Simulation summary

At the DFT (r2SCAN) level, diffusion of the pair of substitutional C and a vacancy on Si sites along the Σ11 (113)[1-10] symmetric tilt grain boundary in fluorite NiSi2 (remark: not checked against measurements; the defect's lowest form includes an antisite, and might come apart) shows a defect formation energy at the boundary minus that of the same defect in bulk NiSi2 of -1.61 eV.